Simulation summary

tetragonal ZnMnSe₂ (space group I-42d) by HSE06 hybrid DFT → ΔE_f -1.0 eV/atom
TiNi4H (space group Cmmm) by r2SCAN meta-GGA → shear modulus G 99 GPa, Young modulus 257 GPa
6H-aluminum arsenide (space group P6₃mc) by r2SCAN meta-GGA → κ_L along a at 300 K (BTE, r2SCAN) 80.95 W/mK, BTE-calculated b-direction phonon thermal conductivity κ_ph at 300 K in r2SCAN 80.95 W/mK, c-axis phonon thermal conductivity κ_ph at T = 300 K (Boltzmann transport equation, r²SCAN meta-GGA) 53.74 W/mK, mean free path above which phonons carry half of the heat at 300 K (Boltzmann transport, r²SCAN) 396.2 nm, isotropic average of the lattice thermal conductivity tensor at 300 K without isotopic disorder (phonon Boltzmann equation, r2SCAN meta-GGA) 71.88 W/mK, 4-phonon to total scattering rate ratio for heat-carrying modes (phonon BTE, r2SCAN, 300 K) 17.2 % [measured: AlAs (F-43m): thermal conductivity 0.8 W/(cm K) (300 K); AlAs (sphalerite, F-43m): thermal conductivity 84 W/(m K) (300 K)]
rhombohedral BaHf(BO₃)₂ (space group R-3), (0001) face by r2SCAN meta-GGA → surface energy γ 0.7 J/m^2
rhombohedral Mg₄Ta₂WO₁₂ (space group R-3), (0001) face by r2SCAN meta-GGA → surface energy γ 1.1 J/m^2
orthorhombic Gd₃Si₃B (space group Imm2) by r2SCAN meta-GGA → crystal density 6.98 g/cc, ΔE vs. competing phases 70 meV atom⁻¹, crystal binding energy relative to isolated atoms 5.33 eV/atom, density of states at the Fermi level 0.31 per eV per atom
tetragonal CaPdSi₃ (space group I4mm), spin-orbit: if heavy by r2SCAN meta-GGA → logarithmic moment ω_log of the Eliashberg spectral function at the r2SCAN level, after any spin-orbit correction 18.7 meV, clean-limit London penetration depth (r2SCAN, with any spin-orbit correction) 49 nm, ξ_0 (clean limit, r2SCAN + any SOC correction) 204 nm, relative spread of the superconducting gap over the Fermi surface (r2SCAN, with any SOC correction) 42 %, r2SCAN λ⟨ω²⟩ with spin-orbit correction where applied 372 meV²
monoclinic RbSb₂O₄(PO₄) (space group C2/c) by r2SCAN meta-GGA → mean free path above which phonons carry half of the heat at 300 K (Boltzmann transport, r²SCAN) 12.6 nm, 4-phonon to total scattering rate ratio for heat-carrying modes (phonon BTE, r2SCAN, 300 K) 11.0 %
hexagonal Rb₂W₃Mo₃Te₃Se₃ (space group P-6) by G0W0 from r²SCAN (with r²SCAN's spin-orbit coupling added) → calculated spin-orbit-corrected G0W0 minimum direct gap 0.73 eV, calculated minimum direct gap minus fundamental gap from G0W0 with spin-orbit coupling 0.20 eV
SnS (space group P4/nmm) by HSE06 with spin-orbit coupling → ΔE_g (smallest vertical gap minus band gap, HSE06 with SOC) 0.15 eV, spin–orbit lowering of the HSE06 gap E_g 0.03 eV
orthorhombic Pr₂AlGe₄ (space group Pnma) by DFT (PBEsol) → crystal density 6.63 g/cc, density of states at the Fermi level 0.32 per eV per atom
rhombohedral HoBO₃ (space group R-3c) by r2SCAN meta-GGA (remark: 4f moments left out) → net spin moment 0.0 μB/atom
tetragonal Ca₂CdVO₄ (space group P4/mmm), temperature: 300 by Boltzmann equation in PET-OMat, on a structure that the potential relaxed and DFT didn't → relative weight of the Wigner coherence term in κ_lat at 300 K (BTE with an ML interatomic potential) 4.40 %, Γ_4ph/Γ_total of heat-carrying modes (300 K, BTE, ML potential) 14.2 %, cutoff MFP giving half of the total lattice thermal conductivity at 300 K by the BTE with a machine-learned force field 103.8 nm, phonon thermal conductivity along a at 300 K from the BTE with MLIP force constants 8.82 W/mK, bb component of the lattice thermal conductivity tensor at 300 K (BTE with MLIP force constants) 8.82 W/mK, lattice thermal conductivity along the c axis at 300 K (BTE, MLIP) 9.11 W/mK
tetragonal Zn₃SiAs₂Se₂ (space group P-4m2), (100) face by r2SCAN meta-GGA (remark: may be polar) → surface energy γ 0.6 J/m^2
w-BN (space group P63mc) by DD-RSH-CAM → calculated difference between the lowest direct and fundamental band gaps (E_dir − E_g) in DD-RSH-CAM 3.53 eV
Bi2Sb (space group Pmma) by r²SCAN+rVV10, from the Fermi surface → average plasma frequency 5.95 eV
monoclinic GeSiAs₂ (space group P2/m) by r2SCAN meta-GGA (remark: without LO-TO splitting) → highest phonon wavenumber at q = 0 (without LO–TO splitting) 440 cm⁻¹
cubic Mg₃₁ZnO₃₂ (space group Pm-3m) by r2SCAN meta-GGA → atomic volume 9 Å³ per atom
rhombohedral SrPbSn₂ (space group R-3m) by r2SCAN meta-GGA → α²F-weighted log-average phonon energy from r2SCAN 6.5 meV, r2SCAN London penetration depth λ_L in the clean limit 60 nm, ξ_0 (clean limit, r2SCAN) 157 nm, relative spread of the superconducting gap Δ_k across the Fermi surface in r2SCAN 22 %, λ_ep⟨(ħω)²⟩ with the r²SCAN functional 57 meV²
orthorhombic Rh₂InP (space group Pmmn) by DFT (PBEsol) → intrinsic resistivity at 300 K 15 micro-ohm cm
rhombohedral Mg₃Cd₄SnTe₈ (space group R3m) by r²SCAN+rVV10 → calculated smallest direct band-gap energy E_g,dir 1.35 eV
monoclinic Sr₃TiNb₄O₁₅ (space group Pc) by r²SCAN+rVV10 → crystal density 5.02 g/cc, ΔE vs. competing phases 44 meV atom⁻¹, crystal binding energy relative to isolated atoms 6.71 eV/atom
half-Heusler HfCoBi (space group F-43m), gap: G0W0, wavelength: 365, period: 100, width: 30, height: 150 by r²SCAN with the gap of G0W0 from r²SCAN, with independent particles → 365 nm refractive index (RI) of the film 4.14, film k at 365 nm 3.06
cubic Sc₃Rh₄In (space group Im-3m) by r2SCAN meta-GGA → ΔE_f -1.0 eV/atom